PW91 predicts that ZrHfSrBaO6 [F-43m, cubic] (remark: doubtful: it includes the strain energy of another functional's geometry) has an energy of formation of -3.56 eV/atom.
DFT-PBE gives Sn2PbCaO6 [Amm2, orthorhombic] an energy of formation of -1.75 eV/atom.
DFT (LDA) predicts that GeZnO2 [Pmma, orthorhombic] has an energy of formation of -1.17 eV/atom.
PBE+U gives Ni2K14O9 [P1, triclinic] an energy of formation of -1.24 eV/atom.